DFT results

tetragonal ScH₂F in P4/mmm, fixed InH₂F cell
functional: PET-MAD-S 1.6 (machine-learned potential)
lowest zone-center optical phonon frequency (negative if imaginary): -398.7 cm⁻¹